Simulation summary

| Compound | Symmetry | Case | Functional | Density of states within about 0.2 eV of the Fermi level [states/eV per atom] |
|---|---|---|---|---|
| W2VGeSi5(1 1 0) slab | I4mm, No. 107 | 9.0 Å slab | DFT-PBEsol | 0.652 |